Simulation summary

## Cr3GeN (space group P-4m2)
r²SCAN results
net spin moment: 0.00 μB/atom

## Li3BiMnO6 (space group C2)
r2SCAN+U results
net spin moment: 0.00 μB/atom

## CeVF6 (space group No. 12)
r2SCAN+U results
net spin moment: 0.38 μB/atom

## Ba2AuNpS5 (space group Cmc21)
r2SCAN+rVV10 results
net spin moment: 0.03 μB/atom